Calculated properties

[ωB97X-D3(BJ)] intermediate of the gas-phase protolysis Pt(MeCp)(CH3)3 + HBr → Pt(MeCp)(CH3)2Br + CH4, on the singlet surface, old Pt-C bond retained and new H-C bond formed, other reacting bonds absent: length of the Pt–C bond that is cleaved in the reaction = 2.49 angstrom, Pt-C MBO (bond broken on reaction) = 0.37, length of the H–Br bond that is cleaved in the reaction = 2.50 angstrom, H-Br MBO (bond broken on reaction) = 0.13, Pt–Br distance (bond formed in the reaction) = 3.59 angstrom, Pt–Br Mayer BO (bond made in the reaction) = 0.18